DFT results

## TiN(100), initially bare, with N swapped for 2 O at 2.8 nm⁻², recoil ejection of O from the surface, outermost O atom with 1 O-Ti bond to the surface, recoil along the outward surface normal, 0.71 nm² cell, 0 K
r²SCAN molecular dynamics results
remark: not checked against measurements
threshold recoil energy: 8.33 eV
threshold recoil energy normalized to the frozen-atom removal energy: 1.12

## initially bare amorphous HfO2, then modified (O replaced by 2 F: 10.0 per nm²), recoil ejection of HfF from the surface, kick along the outward normal to the group HfF as a whole with ligands that it shared with its neighbours, which has 5 Hf-O, 2 Hf-F and 1 F-Hf bonds to the surface and whose Hf lies 3.97 Å below the highest atom, 1.19 nm² cell at 0 K
r²SCAN molecular dynamics results
remark: not checked against measurements; may be off, as the trajectory didn't conserve energy well; it probably has to squeeze past another atom; a learned potential made the glass; the threshold for a recoil of one of its atoms alone could be quite different
threshold energy for recoil ejection of Hf in the form of HfF<sub>2</sub>O: 21.0 eV